Calculated properties

Formula & Case & Functional & Remark & Lower bound on the magnitude of the TS imaginary frequency [cm^-1] \\
\hline
β-Si$_3$N$_4$(0001) surface with 6.0 NH$_2$/nm² and 6.0 NH/nm² & reaction N-H* + TiF4 → N-TiF3* + HF (first ligand exchange), 1.50 nm² cell & r2SCAN+rVV10 & so low a frequency is only rough & 62 \\